DFT results

## amorphous In-Ga-Zn oxide (In:Ga:Zn = 3:1:2), In atom (bonded to 5 O; to 6 O without the defect; 2.53 Å from the defect) at an O vacancy holding one H (charge +1; as H on metal; the missing O was bonded to 3 In and 1 Zn; nearest metals Zn at 2.0 Å, In at 2.2 Å, In at 2.5 Å, In at 2.5 Å and In at 3.6 Å)
HSE06 on r2SCAN geometries results
remark: such values missed their lab check, which had only other elements; a learned potential made the glass
quadrupole coupling C_Q of ¹¹⁵In: -242 MHz

## baddeleyite (ZrO₂), point defect In(Zr), charge state -1
r2SCAN results
distance from In to O (the nearest O): 2.11 Å
stretching force constant between In and O (the nearest O): 6.7 eV/Å²
distance from In to O (the 2nd nearest O): 2.13 Å
stretching force constant between In and O (the 2nd nearest O): 5.5 eV/Å²
distance from In to O (the 3rd nearest O): 2.18 Å
stretching force constant between In and O (the 3rd nearest O): 3.8 eV/Å²

## surface-bound SiFI₃ on IrSi (011) in the b < a < c axis setting, Si-terminated
r2SCAN+rVV10//rev-vdW-DF2 results
remark: the same calculation in rev-vdW-DF2 missed its lab check; some starts fell apart, so it may be short-lived
adsorption energy (negative if bound): -0.90 eV
formation energy (against HF(g), SiH4(g), HI(g) and H2(g)): -4.23 eV

## Ru2Al3 (I4/mmm), randomly placed Ru vacancies, 6.0 per 100 lattice sites, or 15% of the Ru sites
LDA on PBEsol geometries results
density of states at the Fermi level: 0.33 states/(eV atom)

## diffusion of the interstitial H in bulk C11b WSi2
RPBE results
remark: not checked against measurements
migration barrier: 0.31 eV

## gaseous SiF2I⁻, singlet, anion of: difluoroiodosilyl radical
ωB97X-D3(BJ) results
Hirshfeld charge on the Si atom: 0.01 e
Hirshfeld charge on each F atom: -0.28 e
Hirshfeld charge on the I atom: -0.45 e

## C_i near the SiO₂/4H-SiC interface on the polar c-plane faces, 0.6 Å into the amorphous SiO2 from interface 2, the C face, (000-1), of 4H-SiC against SiO2, bonded to 1 C + 2 O at charge +2, bonded to 1 C + 1 H + 1 O + 1 Si at charge -2
r2SCAN results
remark: one site in one model; includes a wider rearrangement of the stack; the same calculation in HSE06 missed its lab check
effective correlation energy U (charge +1): -0.05 eV
effective correlation energy U (charge 0): 3.09 eV

## a-InGaZnO₄ obtained at a quenching rate of 3 K ps⁻¹, Ga atom (bonded to 4 O; 3.68 Å from the defect) at an O vacancy holding two H (charge 0; as two H on metals; the missing O was bonded to 2 In, 1 Ga and 1 Zn; nearest metals Ga at 1.7 Å, Zn at 2.0 Å, In at 2.2 Å, In at 2.6 Å and Zn at 3.3 Å)
HSE06 on r2SCAN geometries results
remark: such values missed their lab check; a learned potential made the glass
quadrupole coupling C_Q of ⁷¹Ga: -18.8 MHz

## orthorhombic TiSi₂ (Fddd), Co solute, element-rich limits at μ_i = μ_i(pure element) or where a vacancy formation energy reaches zero, other compounds neglected
r2SCAN results
remark: not checked against measurements
equilibrium activation energy of diffusion as an interstitial, from its most stable site (Ti-rich): 2.04 eV
equilibrium activation energy of diffusion as an interstitial, from its most stable site (Si-rich): 2.14 eV

## diamond (C), point defect Cl(C), charge +2, spin 1/2, about C3v symmetry, nucleus: C with 4 C at 1.48 to 1.55 Å, 1.48 Å from the atom with the most spin, mean of 3 alike
DD-PBE0 on HSE06 geometries results
isotropic ¹³C hyperfine coupling a: -18.9 MHz
axial ¹³C hyperfine coupling b (A∥ = a + 2b): 0.97 MHz
net spin on the atom (in its Voronoi cell): -0.003 electrons

## gas-phase negative ion formation via e⁻ + CoFCl₂ → CoFCl⁻ + Cl
CCSD(T)//ωB97X-D3(BJ) results
remark: not checked against measurements; spin-contaminated
thermochemical threshold energy at 0 K: -0.26 eV

## rutile TiO2, (100) film clamped to the lattice of RuO2, space group Pnn2, the ideal rutile cell's axes
LDA results
remark: the same calculation in PBEsol on the r2SCAN+rVV10 structure missed its lab check
optical permittivity along a: 7.64
optical permittivity along b: 7.44
optical permittivity along c: 7.97

## gaseous SiMe(NCO), name: (isocyanato)(methyl)silicon
CCSD(T)//ωB97X-D3(BJ) results
remark: not checked against measurements
vertical ionization energy: 8.79 eV
adiabatic ionization energy: 8.37 eV
vertical electron affinity: 0.67 eV
adiabatic electron affinity: 0.89 eV
anion vertical detachment energy: 1.06 eV

## β-Si₃N₄(0001) with surface group densities of 6.0 nm⁻² for NH₂ and 6.0 nm⁻² for NH, etch step (*N)2SiF2 + HCOOH(g) → (*N)SiF2(OCHO) + *NH (HCOOH breaking the Si-N back bond; once the site has reacted with 1 HF; the site also has a dative bond to *NH2), 1.50 nm² surface cell
HSE06-D3(BJ)//r2SCAN+rVV10 with a ωB97M-V cluster correction results
remark: not checked against measurements; other bonds change too
reaction energy (from the separated reactants to the product): -0.71 eV

## cubic GaAs (F4̄3m), 1/6[112̄](111) slip, glide set, 3% normal extension of the slip plane, enthalpy-type fault energy at the fixed normal stress this strain produces
HSE06 on r2SCAN geometries results
remark: not checked against measurements
unstable stacking fault energy (relaxed only along the normal): 1242 mJ/m²
fault energy after the whole slip (relaxed only along the normal): 30.8 mJ/m²

## a Ga dangling bond (backed by three N) near the interface of Al2O3 on Al0.25Ga0.75N(0001), 0.9 Å into the Al0.25Ga0.75N from interface 1, the Ga face, (0001), of Al0.25Ga0.75N against Al2O3, total charge 0, reaction: Ga• + H2 → Ga-H + H
RPBE results
remark: one path at one site in one model; not checked against measurements
forward barrier: 0.69 eV
reverse barrier: 0.03 eV
reaction energy (final less initial state): 0.66 eV

## orthorhombic LuNiC₂ (Amm2), r²SCAN geometry, a < b < c setting
PBEsol + Boltzmann transport with a constant mean free path results
remark: the same calculation in r2SCAN missed its lab check; the lattice has imaginary phonons at 295 K in one or more functionals; a component's sign depends on the scattering that is assumed; so anisotropic that a polycrystal's value can lie far from the mean
ordinary weak-field Hall coefficient at 295 K (negative if electron-like) (field along a): 21.7 ×10⁻¹⁰ m³/C
ordinary weak-field Hall coefficient at 295 K (negative if electron-like) (field along b): -2.03 ×10⁻¹⁰ m³/C
ordinary weak-field Hall coefficient at 295 K (negative if electron-like) (field along c): -1.10 ×10⁻¹⁰ m³/C
ordinary weak-field Hall coefficient at 295 K (negative if electron-like) (averaged over directions): 6.20 ×10⁻¹⁰ m³/C

## Si-doped wurtzite Al₀.₇₅Sc₀.₂₅N with Si on 6.25% of cation sites and charge-compensating vacancies on 2.08% of cation sites, (0001) film, +3% epitaxial strain, one Al₃₂Sc₁₂Si₃N₄₈ SQS supercell, single-domain state
PBEsol results
remark: not checked against measurements; functionals disagree widely
piezoelectric constant e33: 4.04 C/m²

## orthorhombic Y₃Ag₃Ga₈ (Immm), r²SCAN geometry, a < b < c setting
PBEsol + Boltzmann transport with a constant mean free path results
remark: not checked against measurements
transverse orbital magnetoresistance Δρ/ρ (averaged over three axes, with field times mean free path at 100 T nm): 3.7 %
transverse orbital magnetoresistance Δρ/ρ (averaged over three axes, with field times mean free path at 1000 T nm): 78 %
longitudinal orbital magnetoresistance Δρ/ρ (averaged over three axes, with field times mean free path at 100 T nm): 1.7 %
longitudinal orbital magnetoresistance Δρ/ρ (averaged over three axes, with field times mean free path at 1000 T nm): 27 %

## diamond-cubic Ge, (S(Ge) + Sb(Ge)) complex, at the measured lattice, charge +1, C3v symmetry, atom: the defect's S, with 3 Ge as neighbours
r2SCAN results
single-atom (Einstein) wavenumber (stiffest axis, with all other atoms held): 270 cm-1
single-atom (Einstein) wavenumber (middle axis, with all other atoms held): 270 cm-1
single-atom (Einstein) wavenumber (softest axis, with all other atoms held): 167 cm-1

## gas-phase dissociation NbEtF4⁻ → NbF4⁻ + C2H5
ωB97M-V//ωB97X-D3(BJ) results
remark: not checked against measurements
dissociation energy at 0 K: 2.22 eV

## gas-phase reaction CoCp(CO)(PEt3) → CoCp(CO) + PEt3
a collision-limit estimate on PBE0-D3(BJ) results
remark: not checked against measurements
log10 of an upper bound on the high-pressure rate constant in s⁻¹ (200 °C): 5.2
log10 of an upper bound on the high-pressure rate constant in s⁻¹ (300 °C): 8.0
log10 of an upper bound on the high-pressure rate constant in s⁻¹ (400 °C): 9.8

## gas-phase metathesis of InCl₃ with SiH₃N(CH₃)₂ to form In(N(CH₃)₂)Cl₂ and SiH₃Cl
PBE0-D3(BJ)//ωB97X-D3(BJ) results
remark: not checked against measurements
reaction enthalpy at 298 K: 46.1 kJ/mol

## gaseous TaF5(NH3), name: amminepentafluorotantalum
ωB97M-V//ωB97X-D3(BJ) results
remark: not checked against measurements
vertical ionization energy: 13.50 eV
adiabatic ionization energy (the cation is in loosely held pieces): 10.73 eV
adiabatic electron affinity: 0.44 eV
anion vertical detachment energy: 1.28 eV